{"formula": "Ni(CH3N(CH2)CH2CH2N(CH3)CH3)Cl2 surface species on the Al-terminated (100) facet of NiAl", "xc": "rev-vdW-DF2", "d(C–C) in the adsorbate [Å]": 1.52, "Ni–N bond length in the adsorbate [Å]": 2.16, "d_max(Ni-Cl) within the adsorbate [Å]": 2.58}
{"formula": "amorphous InGaZnO_x (In/Ga/Zn molar ratio 2/1/3)", "case": "Ga atom (bonded to 4 O; 3.47 Å from the defect) at interstitial H (charge -1; as H on metal; nearest metals Zn at 1.7 Å, In at 1.9 Å, Zn at 2.9 Å, Zn at 3.4 Å and Ga at 3.5 Å)", "xc": "LAK on r2SCAN geometries", "remark": "such values missed their lab check; a learned potential made the glass; usually not the lowest form at this charge; includes a lasting rearrangement of the glass", "⁷¹Ga C_Q [MHz]": -8.6}
{"formula": "abstraction Hf(CH3O)4(g) + F(g) → Hf(CH3O)3(HCHO)(g) + HF(g)", "xc": "ωB97M-V//ωB97X-D3(BJ)", "Eckart tunnelling correction κ for the highest-energy TS at 100 °C": 1, "Eckart tunnelling correction κ for the highest-energy TS at 200 °C": 1, "Eckart tunnelling correction κ for the highest-energy TS at 300 °C": 1, "Eckart tunnelling correction κ for the highest-energy TS at 400 °C": 1}
{"formula": "polar orthorhombic (Pca21) HfO2 with Nd on 6.25% of the cation sites and compensating vacancies on 1.56% of the O sites", "case": "(001) film at -2% biaxial strain, one quasi-random Hf30Nd2O63 cell, uniform polarization reversal with oxygen crossing the cation planes, through Pbcm", "xc": "HSE06 on r2SCAN+rVV10 geometries", "remark": "4f levels left out", "calculated band gap (at the transition state) [eV]": 4.89}
{"formula": "Al2O3 on cation-terminated In0.5Ga0.5As(001)", "case": "O atom (bonded to 4 Al at 1.77 to 2.15 Å; 4.8 Å from the defect's centre; 5.0 Å into the amorphous Al2O3 from the interface) at an O vacancy (charge +2; 0.8 Å into the amorphous Al2O3 from the interface) in a stack", "xc": "HSE06 ΔSCF", "remark": "atoms' shifts narrowly missed their lab check; one small model of the interface; the alloy is an ordered stand-in; atoms move off their sites", "O 1s core-level shift with respect to the mean binding energy in the interior of a-Al2O3 without the defect [eV]": 1.16}
{"formula": "gaseous WO2Br2", "case": "name: dibromodioxotungsten", "xc": "binary-encounter-Bethe (BEB) theory on G0W0 levels//ωB97X-D3(BJ)", "remark": "not checked against measurements", "electron-impact TICS at 12 eV [Å²]": 0.115, "electron-impact TICS at 15 eV [Å²]": 1.79, "electron-impact TICS at 20 eV [Å²]": 5.38, "electron-impact TICS at 30 eV [Å²]": 10.0, "electron-impact TICS at 50 eV [Å²]": 13.9, "electron-impact TICS at 70 eV [Å²]": 14.7}
{"formula": "amorphous InGaZnO_x (In/Ga/Zn molar ratio 1/4/1)", "case": "O atom (bonded to 1 In and 3 Ga; 3.19 Å from the defect) at interstitial H (charge +1; as a hydroxyl; nearest metals Ga at 2.4 Å, In at 2.8 Å, Ga at 2.8 Å, Ga at 3.0 Å and In at 3.1 Å)", "xc": "LAK on r2SCAN geometries", "remark": "such values missed their lab check; a learned potential made the glass", "¹⁷O QCC (C_Q) [MHz]": 2.44}
{"formula": "phosphorus-substituted Al0.75Sc0.25N in the layered hexagonal structure held planar, with 2.08% of anion sites occupied by P", "case": "fully relaxed, single Al36Sc12PN47 SQS", "xc": "GGA-PBEsol", "remark": "not checked against measurements", "energy difference from the wurtzite phase, E − E_wurtzite [meV per formula unit]": 114.2}
{"formula": "slab of Si0.5Ge0.5(100)-(2×1) with one Cl at each end of every surface dimer", "case": "recoil ejection of GeCl from the surface, GeCl with 3 Ge-Si bonds to the surface given a translational kick straight out along the normal, its Ge starting 2.09 Å under the highest atom, in a 1.22 nm² cell at 0 K", "xc": "r2SCAN molecular dynamics", "remark": "not checked against measurements; the threshold for a recoil of one of its atoms alone could be quite different", "Eth for recoil ejection [eV]": 7.80, "recoil-threshold to frozen-atom-removal energy ratio": 1.44}
{"formula": "SiCl4 adsorbed on Ru/Si-terminated CsCl-type RuSi(110) precovered with 14.4 Si per nm²", "case": "0.97 nm² cell", "xc": "r2SCAN+rVV10//rev-vdW-DF2", "remark": "the same calculation in rev-vdW-DF2 missed its lab check on clean surfaces", "adsorption energy, with more negative values meaning stronger binding [eV]": -0.44, "adsorption energy penalty vs. the clean surface (positive = weaker binding) [eV]": 0.08}
{"formula": "a-In-Zn-O (cation ratio In:Zn = 5:1)", "case": "O atom (bonded to 3 In; 2.31 Å from the defect) at an O vacancy (charge +2; the missing O was bonded to 3 In; nearest metals In at 2.3 Å, In at 2.4 Å, In at 2.4 Å, In at 3.2 Å and In at 3.5 Å)", "xc": "r²SCAN", "remark": "not checked against measurements; a learned potential made the glass; without the cell's charged background, about 0.2 eV higher per unit of positive charge; with the core hole its sign may differ", "O 1s binding energy shift in the initial-state approximation, relative to the O mean in the pristine film [eV]": 0.20, "initial-state contribution to the O 1s binding energy shift, referenced to the same atom with no defect present [eV]": 0.44}
{"formula": "amorphous Ga2O3", "case": "O atom (neighbours Ga at 1.81 Å (which has 4 O), Ga at 1.82 Å (5 O), Ga at 2.09 Å (6 O)), melt-quench model no. 8, without defects, 1 eV smearing, energy calibration from the experimental ZnO peak position", "xc": "LAK with a full core hole on r2SCAN geometries", "remark": "such values missed their lab check; a learned potential made the glass", "X-ray absorption onset E_onset at the O K edge (0.25 Mb criterion) [eV]": 532.43, "center of mass of the O K-edge XAS spectrum between 528 and 548 eV [eV]": 539.06, "oxygen K-edge absorption peak energy (1st of 3 peaks) [eV]": 534.8, "E_peak (O K-edge XAS, 2nd of 3 peaks) [eV]": 538.5, "O K-edge absorption peak energy (3rd of 3 peaks) [eV]": 543.5}
{"formula": "theta-aluminum(III) oxide", "case": "(N(O) + V(O)) complex, charge 0, spin 1/2, on the O site with 3 Al at a mean 1.83 Å and the O site with 4 Al at a mean 1.93 Å, about Cs symmetry, nucleus: N with 4 Al at 1.83 to 1.92 Å, part of the defect, 4.12 Å from the atom with the most spin", "xc": "DD-PBE0 on HSE06 geometries", "remark": "this charge is never the stable one", "isotropic part of the nitrogen-14 hyperfine tensor [MHz]": 10.6, "dipolar hyperfine coupling T of ¹⁴N (A∥ = A_iso + 2T) [MHz]": 2.00, "¹⁴N NQCC [MHz]": 1.20, "integrated spin magnetization in the atom's Voronoi volume [electrons]": 0.039}
{"formula": "a-Ni3Si", "case": "melt-quenched, ferromagnetic initial moments", "xc": "r2SCAN on PBEsol geometries", "remark": "one sample is partly crystalline; this functional tends to overestimate metals' moments; a learned potential made the glass", "Fermi-level density of states [states/(eV atom)]": 0.68, "energy above the Pm-3m crystal [eV/atom]": 0.134}
{"formula": "magnesium zinc selenide (MgZn3Se4)", "sg": "P-43m, no. 215", "case": "Pd(Mg) defect, atomically ordered alloy", "xc": "HSE", "Pd–Se nearest-neighbour bond length for charge +1 [Å]": 2.47, "off-centre displacement of the Pd atom at charge +1 [Å]": 0.01, "Pd–Se nearest-neighbour bond length for charge 0 [Å]": 2.48, "off-centre displacement of the Pd atom at charge 0 [Å]": 0.21, "Pd–Se nearest-neighbour bond length for charge -1 [Å]": 2.52, "off-centre displacement of the Pd atom at charge -1 [Å]": 0.02}
{"formula": "gallium aluminum phosphide (Ga3AlP4)", "sg": "P-43m, no. 215", "case": "Cu(Al) defect, atomically ordered alloy", "xc": "r2SCAN with HSE06 band edges", "remark": "this method missed its lab check", "lowest charge state that is stable [e]": -2}
{"formula": "diamond (carbon)", "case": "Pd(C) defect, μ_tot(q = -1) = 3 μB, μ_tot(q = -2) = 2 μB", "xc": "HISS", "remark": "such values missed their lab check", "Franck–Condon energy EFC in final charge state -1, from the ground-state geometry of initial charge state -2 [eV]": 0.18, "Huang–Rhys factor on the q = -1 potential energy surface, starting from the q = -2 structure": 4.9, "effective phonon energy ħΩ in charge state -1, along the -1/-2 configuration coordinate [meV]": 37, "Franck–Condon energy EFC in final charge state -2, from the ground-state geometry of initial charge state -1 [eV]": 0.20, "Huang–Rhys factor on the q = -2 potential energy surface, starting from the q = -1 structure": 5.1, "effective phonon energy ħΩ in charge state -2, along the -1/-2 configuration coordinate [meV]": 39}
{"formula": "Cl-terminated m-HfO2(-111) (9.2 Cl nm⁻²)", "case": "ligand transfer Cl* + H(Me2amd) → Me2amd* + HCl (Me2amd = N,N'-dimethylacetamidinate), which hands Me2amd to a top Hf atom (originally bonded to 4 O and 3 Cl), 1.31 nm² slab cell", "xc": "RPBE//r2SCAN+rVV10", "remark": "r2SCAN+rVV10 missed its lab check on barriers; a far lower form of the product probably exists; a lower path may exist; a surface atom is also pulled from its site; includes the strain of a crowded layer; the saddle may be that of another motion", "ETS − E_products(ads) [eV]": 0.22}
{"formula": "zinc-blende gallium monophosphide", "sg": "F-43m, no. 216", "case": "(Zn(Ga) + H(i)) complex, charge -1, spin 1/2, about Cs symmetry, nucleus: P with 4 Ga at 2.36 to 2.38 Å, 2.38 Å from the atom with the most spin, mean of 2 alike", "xc": "r2SCAN on HSE06 geometries", "remark": "this charge is never the stable one; the isotropic part lacks core polarization", "isotropic ³¹P hyperfine coupling constant [MHz]": 68.8, "axial hyperfine parameter b of phosphorus-31 (with A∥ = a + 2b) [MHz]": 9.21}
{"formula": "an As vacancy with added H near the interface of Al2O3 on In-terminated InAs(001)", "case": "2.0 Å into the InAs from interface 1, the upper cation-terminated (001) face of InAs against Al2O3", "xc": "r²SCAN", "remark": "one site in one model; shallow levels aren't counted; includes a wider rearrangement of the stack; its depth differs with its charge", "charge state with the lowest formation energy at every Fermi level in the InAs gap [e]": 2}
{"formula": "cubic SrTiO3 (Pm-3m) containing 2.1×10²¹ cm⁻³ substitutional H on O sites (4.17% site fraction)", "case": "neutral dopants in a periodic supercell, undoped r2SCAN lattice parameters, without SOC", "xc": "HSE06 on r2SCAN geometries", "remark": "not checked against measurements", "penetration of the Fermi level into the conduction band of the impurity-free host with as many electrons in a uniform positive background [eV]": 0.262}
{"formula": "Pt-Al compound PtAl", "sg": "P2_13, no. 198", "case": "unsupported 1.22-nm-thick nanosheet with (100) faces, made, 10 atomic planes, top and bottom Al/Pt-terminated and truncated 0.92 Å above the next Al/Pt plane, ordered H adatoms on the top face at a coverage of 4.2 nm⁻², 300 K, in-plane transport along the less conducting <100> axis", "xc": "RPBE on rescaled r2SCAN geometries", "remark": "not checked against measurements", "ballistic conductance per unit width at E − EF = -0.2 eV [G₀/nm]": 4.34, "ballistic conductance per unit width at E − EF = -0.1 eV [G₀/nm]": 4.02, "ballistic conductance per unit width at E − EF = +0.1 eV [G₀/nm]": 4.90, "ballistic conductance per unit width at E − EF = +0.2 eV [G₀/nm]": 5.17}
{"formula": "individual Au atom on the (110) surface of V", "xc": "GGA-PBEsol", "distance to the closest V atom at the transition state for the easiest surface hop [Å]": 2.50, "zTS − z_top(clean) for the lowest-barrier hop [Å]": 2.03, "Bader partial charge at the lowest-barrier hop's transition state [e]": -0.69, "abs(μ_spin) on the adatom (Hirshfeld, easiest-hop saddle) [μB]": 0.00}
{"formula": "indium adatom on iron (100)", "xc": "RPBE", "shortest interatomic distance to Fe at the equilibrium adsorption site (lowest in energy) [Å]": 2.76, "zad − z_top(clean) at the lowest-energy site [Å]": 1.74, "Bader charge at the preferred adsorption site [e]": -0.03, "adatom local spin magnetic moment, magnitude, by Hirshfeld analysis at the energetically most favourable site [μB]": 0.25}
{"formula": "wurtzite gallium mononitride", "sg": "P6_3mc, no. 186", "case": "(Fe(Ga) + Li(i)) complex, charge +1, spin 5/2, about Cs symmetry, nucleus: Fe with 4 N at 1.96 to 1.99 Å, part of the defect and with the most spin", "xc": "r2SCAN on HSE06 geometries", "integrated spin magnetization in the atom's Voronoi volume [electrons]": 3.999}
{"formula": "2H-moly disulfide", "sg": "P6_3/mmc, no. 194", "case": "(Re(Mo) + H(i)) complex, 2H polytype, at the measured lattice, charge 0, Cs symmetry, local vibrational mode: the 2nd highest of 3, a bend or wag of H across its bond to S", "xc": "r²SCAN", "harmonic vibrational frequency [cm-1]": 837, "harmonic frequency with the defect's H replaced by D [cm-1]": 599}
{"formula": "gallium aluminum nitride (GaAl7N8)", "sg": "Cm, no. 8", "case": "Sc(Ga) defect, atomically ordered alloy", "xc": "r2SCAN with HSE06 band edges", "most positive thermodynamically stable charge state [e]": 1, "lowest charge state that is stable [e]": 0.00}
{"formula": "Pd_4 on bare wz-ZnO(10-10)", "case": "most stable configuration found, no reaction with the surface", "xc": "r2SCAN+rVV10", "remark": "this method missed its lab check; this method wrongly makes the bulk metal magnetic", "E_form per atom (vs. bulk metal) [eV]": 1.41}
{"formula": "interstitial H in the HfSiO4/Si(001) interface region", "case": "0.2 Å into the amorphous HfSiO4 from interface 1, the upper (001) face of Si against HfSiO4, bonded to 1 Hf + 1 Si at charge +1, bonded to 1 Si at charge -1", "xc": "HSE", "remark": "one site in one model; its rebonding leaves an atom further out short of a bond; this method missed its lab check", "isotropic part of the 29Si hyperfine tensor at the atom with the largest spin, charge state 0 [MHz]": -381.0}
{"formula": "aqueous-phase Si–N bond breaking by HF in silicon nitride modeled by the SiF3-NHSiH3 cluster", "case": "1 M etchant, 4 more waters treated explicitly, associative channel", "xc": "r2SCAN-D4/SMD//B3LYP-D4", "remark": "this method missed its lab check", "ΔG(separated reactants → adduct IM3) at 25 °C [kJ mol⁻¹]": -57.7, "G_rel of TS4 (Si-N scission, H transfer, T = 25 °C, isolated reactants as zero) [kJ mol⁻¹]": -16.4, "Gibbs energy ΔG of the post-reactive complex relative to the reactants at infinite separation (25 °C) [kJ mol⁻¹]": -63.3}
{"formula": "4H-carborundum", "sg": "P6_3mc, no. 186", "case": "(S(C) + Ti(Si)) complex, 4H polytype, charge 0, spin 1, on the quasi-cubic site of C and the quasi-cubic site of Si, about C3v symmetry, nucleus: Si with 4 C at 1.81 to 1.91 Å, 3.17 Å from the atom with the most spin, mean of 6 alike", "xc": "DD-PBE0 on HSE06 geometries", "remark": "the isotropic part lacks core polarization", "A_iso(²⁹Si) [MHz]": -5.86, "²⁹Si anisotropic HFCC A_aniso (A∥ = A_iso + 2A_aniso) [MHz]": -0.42}
{"formula": "CH3CH2OH on Ru(0001) with 11.8 preadsorbed F atoms per nm²", "case": "slab cell with a surface area of 1.02 nm²", "xc": "r2SCAN+rVV10//rev-vdW-DF2", "remark": "the same calculation in rev-vdW-DF2 missed its lab check on clean surfaces", "adsorption energy, with more negative values meaning stronger binding [eV]": -1.65, "adsorption energy penalty vs. the clean surface (positive = weaker binding) [eV]": -0.64}